DFT results

Measurements on MnCo2Al (Fm-3m) find a saturation moment per atom of 1 μB. Within DFT (r2SCAN), L21 MnCo2Al is found to have a total magnetic moment per atom of 1.04 μB per atom.
A (10-11) thin film of intermetallic Mg8Ag6Sn (slab thickness of about 13 Å, surface indexed in the ordered cell) was studied in hybrid DFT (HSE06), where its work function equals 3.99 eV.
intermetallic Ti6NbBi [No. 38] was studied in DFT (LDA), where its average DOS within approximately ±0.4 eV of the Fermi level equals 1.301 states/eV per atom.
Within hybrid DFT (HSE06), Ba2HgO3 (barium mercury oxide) [No. 15] is found to have a calculated bandgap of 2.57 eV.
Within DFT-PBEsol, cubic magnesium dioxide is found to have a V/N of 9.4 Å^3/atom.
Within DFT (LDA), the neutral nickel vacancy (site 1 of 3) in Ca2Ni4CuGe3 (calcium nickel copper germanide) [No. 115] (30-atom supercell, referenced to the pure elements) (remark: doubtful: it includes the strain energy of another functional's geometry) is found to have a ΔE_f of 1.07 eV.
CuInSn [F-43m] was studied in PET-OMAD-S (machine-learned potential), where its longitudinal wave velocity of the polycrystalline aggregate equals 3.386 km/s, its shear sound speed (polycrystalline) equals 1.539 km/s and its Debye temperature derived from elastic moduli equals 187.3 K.
Within hybrid DFT (HSE06), a (010) thin film of intermetallic YPtAg (slab thickness of about 14 Å, surface indexed in the ordered cell) is found to have a calculated bandgap of 0.00 eV.
Within r2SCAN+SOC, the neutral zinc vacancy (site 1 of 2) in Ru4Zn2GaGe (ruthenium zinc gallium germanide) [No. 123] (periodic cell with 32 atoms) is found to have an average DOS within approximately ±0.4 eV of the Fermi level of 1.047 states/eV per atom.
Within hybrid DFT (HSE06), a (110)-oriented surface of RuPdP (ruthenium palladium phosphide) [No. 216] (t_film = 9.8 Å) is found to have an average DOS within approximately ±0.2 eV of the Fermi level of 0.315 states/eV per atom.
The (10-10) surface of ScOsGe [P-62m] (18.0 Å film) was studied in DFT-PBEsol, where its work function equals 4.10 eV.
Within DFT-PBEsol, a substitutional silicon impurity in palladium [No. 225] (1 in every 27 substituted) is found to have a substitutional energy of -2.15 eV.